Computed values

[r²SCAN] cubic RuSi (ruthenium monosilicide) (Pm-3m, No. 221), diffusion of interstitial helium, at the highest-energy saddle point for 3D diffusion, He coordinated by 2 Ru and 3 Si: shortest He-Ru distance = 1.81 Å, shortest He-Si distance = 1.94 Å, distance of He from the nearest ideal Ru site = 1.54 Å, length of He's hop = 1.39 Å